Calculated properties

crystal	symmetry	case	method	remark	result
PaAsTe	P4/nmm, No. 129	-	r2SCAN-L	-	density of states within about 0.2 eV of the Fermi level 1.270 states/eV per atom
Co<sub>2</sub>Ni<sub>2</sub>AlSn	Pmc2<sub>1</sub>, No. 26	-	PBEsol+DMFT	-	largest lasting moment of a d shell in the paramagnet 0.591 μB; largest instantaneous moment of a d shell 1.480 μB; mass enhancement of the quasiparticles 1.928
Ca2MgWO6	P21/c	-	HSE06	-	median energy of the optical transitions 9.828 eV
WPd<sub>6</sub>Ga	P4/mmm, No. 123	-2% biaxial strain in the (100) plane	r²SCAN	-	density of states within about 0.2 eV of the Fermi level 0.645 states/eV per atom; energy relative to the unstrained cell 10.57 meV/atom; mean in-plane stress, positive in tension -5.953 GPa
Al<sub>2</sub>B<sub>4</sub>As<sub>3</sub>PSb<sub>2</sub>	Cm, No. 8	-	HSE06	-	shortest distance from Sb to its first shell of neighbours 2.244 Å; longest distance from Sb to its first shell of neighbours 2.277 Å
Y<sub>4</sub>Au<sub>3</sub>Zn	P4/mmm, No. 123	-3% biaxial strain in the (001) plane	r²SCAN	doubtful	energy relative to the unstrained cell 17.03 meV/atom
RbLiRhF<sub>6</sub>	P312, No. 149	-	GGA-PBEsol	-	elastic constant C44 13.33 GPa; largest spin moment on one atom 0.589 μB; Poisson's ratio (Hill average) 0.316; longitudinal speed of sound in a polycrystal 3.452 km/s; transverse speed of sound in a polycrystal 1.790 km/s; elastic Debye temperature 235.5 K
Sn<sub>2</sub>Hg<sub>2</sub>SeTe<sub>3</sub>	Cmmm, No. 65	-	PET-OMAD-S (machine-learned potential)	-	formation energy -0.2 eV/atom